Calculated properties

| formula | case | theory | surface energy γ [J/m²] |
|---|---|---|---|
| (10-10)-oriented C40 TiSi2 surface | top layer a half-occupied layer of Ti, then 2 Si | DFT (r2SCAN) | 1.92 |